Calculated properties

formula & space group & case & method & remark & result \\
\hline
AuAg$_{2}$MnS$_{4}$ & I$\bar{4}$2m & - & r²SCAN & - & DOS near E$_{F}$ (about ±0.2 eV) 0.490 states/eV per atom; spin polarization near E$_{F}$ 51.72 %; highest spin magnetic moment among all atomic sites 3.057 Bohr magnetons \\
L12 Ni$_{3}$Mn & Pm$\bar{3}$m & [110] axis strained uniaxially by +1% & HSE06 & - & lowest optical-branch frequency at the BZ center (negative for an imaginary mode) 200.7 cm-1 \\
AlGa$_{3}$As$_{3}$Sb & R3m & - & GAM & - & ΔH$_{f}$ -0.12 eV per atom \\
Pt2S3Te & P3m1 & -1.5% biaxial strain in the (0001) plane & r2SCAN+D3(BJ) & - & relative change in the (0001) interplanar spacing 3.308 % \\
RhCoW$_{2}$ & Pmm2 & - & AM05 & - & DOS near E$_{F}$ (about ±0.2 eV) 0.791 states/eV per atom; avg. Fermi velocity v$_{F}$ 4.391 10⁵ m/s \\
Pb$_{4}$S$_{3}$Se$_{3}$Te$_{2}$ & P3m1 & - & r2SCAN+rVV10 & - & DOS near E$_{F}$ (about ±0.4 eV) 0.477 states/eV per atom \\
Sr$_{2}$SbCl & R$\bar{3}$m & - & AM05 & - & harmonic mean of the directional hole effective masses 0.469 m₀; Hill-averaged shear modulus G$_{H}$ 14.65 GPa; aggregate Young's modulus Y (VRH) 37.14 GPa; elastic constant C$_{11}$ 53.99 GPa; elastic constant C$_{12}$ 22.11 GPa \\
V2SSe2Te & P3m1 & - & rVV10 & without LO-TO splitting & highest Γ-point phonon frequency 327 cm-1 \\
ZnPb$_{3}$STe$_{3}$ & R3m & - & LDA & - & calculated VBM–CBM gap 0.00 eV \\
ZrPd2In & Fm-3m & - & r2SCAN+D3(BJ)-ATM & - & DOS near E$_{F}$ (about ±0.2 eV) 0.633 states/eV per atom; avg. Fermi velocity v$_{F}$ 4.368 10⁵ m/s \\
scandium niobate & C2/m & - & HSE06 & - & ΔH$_{f}$ -3.23 eV per atom \\
Ga$_{4}$NPAs$_{2}$ & Amm2 & - & r²SCAN & - & lowest optical-branch frequency at the BZ center (negative for an imaginary mode) 71.04 cm-1 \\
ZrMg$_{2}$O$_{4}$ & C2/m & - & OFR2 & - & harmonic mean of the directional hole effective masses 0.940 m₀ \\
AuMgLiSe$_{2}$ & Pccm & - & PBEsol & - & bulk modulus B$_{0}$ 30 GPa \\
BiInOTe & Cmme & external pressure of 1.5 GPa & HSE06 & - & lowest optical-branch frequency at the BZ center (negative for an imaginary mode) -85.02 cm-1 \\
CdMgSe$_{2}$ & P$\bar{4}$m2 & - & LDA & - & volume 26.9 Å³ per atom \\
BiTl$_{2}$YSe$_{3}$S & Pm & - & SevenNet-0 (machine-learned potential) & - & v$_{t}$ (polycrystal) 1.454 km/s; θ$_{D}$ from elastic constants 156.8 K \\
Ni$_{2}$ZrCd & P4/mmm & - & SevenNet-l3i5 (machine-learned potential) & without LO-TO splitting & highest Γ-point phonon frequency 172 cm-1 \\
Mg3SnTe4 & P4/mmm & - & PBEsol & without LO-TO splitting & highest Γ-point phonon frequency 207 cm-1 \\
NiRuW$_{2}$ & Pmm2 & [001] axis strained uniaxially by +1% & r²SCAN & without LO-TO splitting & highest Γ-point phonon frequency 237 cm-1 \\
Sn$_{2}$Zn$_{2}$As$_{3}$Sb & C2 & - & HSE06 & - & calculated smallest direct gap 0.448 eV \\
ZnMg$_{3}$Ge$_{4}$As$_{8}$ & P1 & - & HISS & - & harmonic mean of the directional hole effective masses 0.240 m₀; ΔH$_{mix}$ relative to ZnGeAs$_{2}$ (Pna21) and MgGeAs$_{2}$ (Pna21) 6.364 meV per atom \\
AlInSrSe$_{4}$ & P4/nbm & - & AM05 & doubtful: it includes the strain energy of another functional's geometry & ΔH$_{f}$ -1.11 eV per atom \\
Ca$_{2}$SrS$_{3}$ & P$\bar{3}$m1 & - & r²SCAN & without LO-TO splitting & highest Γ-point phonon frequency 312 cm-1 \\